Simulation summary

In-doped rutile TiO2 with 2 In replacing Ti and 1 O vacancy per 16 formula units, stress-free P1 cell, most stable atomic arrangement found, axes from the ideal rutile unit cell (a ≤ b)
functional: PBEsol on r²SCAN+rVV10 geometries
remark: not checked against measurements; the rutile cell can't hold a distortion that may lower it
mean Born dynamical charge of titanium in the a direction: 5.63 e
mean Born charge of titanium in the b direction: 5.63 e
⟨Z*cc⟩ of Ti: 6.86 e
mean Born dynamical charge of indium in the a direction: 3.74 e
mean Born charge of indium in the b direction: 3.71 e
⟨Z*cc⟩ of In: 3.96 e

TiO2 in the rutile structure with Ti partially replaced by Er and Ta (1 and 1, respectively, in 16 formula units), stress-free Cm structure, most stable atomic arrangement found, ideal rutile cell setting (a ≤ b)
functional: PBEsol on r²SCAN+rVV10 geometries
remark: not checked against measurements; the rutile cell can't hold a distortion that may lower it
mean Born dynamical charge of titanium in the a direction: 6.14 e
mean Born charge of titanium in the b direction: 6.14 e
⟨Z*cc⟩ of Ti: 7.40 e
mean Born dynamical charge of erbium in the a direction: 4.48 e
mean Born charge of erbium in the b direction: 4.48 e
⟨Z*cc⟩ of Er: 5.00 e

superlattice of alternating (001) layers of perovskite BaTiO3 and CaTiO3, 1 and 1 cation planes in turn, stress-free, space group Pmm2, pseudocubic axes a ≤ b
functional: PBEsol on r²SCAN+rVV10 geometries
remark: not checked against measurements
mean Born dynamical charge of titanium in the a direction: 6.83 e
mean Born charge of titanium in the b direction: 5.45 e
⟨Z*cc⟩ of Ti: 6.80 e
mean Born dynamical charge of oxygen in the a direction: -3.15 e
mean Born charge of oxygen in the b direction: -2.73 e
⟨Z*cc⟩ of O: -3.14 e

rutile TiO2 with 1 Y for Ti and 1 Sb for Ti in 16 formula units, lowest arrangement found, stress-free, space group Cm, the ideal rutile cell's axes a ≤ b
functional: PBEsol on r²SCAN+rVV10 geometries
remark: not checked against measurements; the rutile cell can't hold a distortion that may lower it
mean Born dynamical charge of titanium in the a direction: 6.03 e
mean Born charge of titanium in the b direction: 6.03 e
⟨Z*cc⟩ of Ti: 7.25 e
mean Born dynamical charge of yttrium in the a direction: 4.33 e
mean Born charge of yttrium in the b direction: 4.33 e
⟨Z*cc⟩ of Y: 4.98 e

rutile TiO2 with 1 Ti replaced by Y and 1 interstitial lithium in a supercell of 16 formula units, stress-free P1 cell, most stable atomic arrangement found, axes from the ideal rutile unit cell (a ≤ b)
functional: PBEsol on r²SCAN+rVV10 geometries
remark: not checked against measurements; the rutile cell can't hold a distortion that may lower it
mean Born dynamical charge of titanium in the a direction: 5.79 e
mean Born charge of titanium in the b direction: 5.89 e
⟨Z*cc⟩ of Ti: 7.20 e
mean Born dynamical charge of yttrium in the a direction: 4.25 e
mean Born charge of yttrium in the b direction: 4.32 e
⟨Z*cc⟩ of Y: 4.84 e

C-alloyed anatase TiO2 with 1 C on the Ti sublattice per 16 formula units, stress-free, space group P1, the ideal anatase cell's axes a ≤ b
functional: PBEsol on r²SCAN+rVV10 geometries
remark: not checked against measurements
mean Born dynamical charge of titanium in the a direction: 6.39 e
mean Born charge of titanium in the b direction: 6.02 e
⟨Z*cc⟩ of Ti: 5.52 e
mean Born dynamical charge of carbon in the a direction: 2.00 e
mean Born charge of carbon in the b direction: 3.02 e
⟨Z*cc⟩ of C: 3.12 e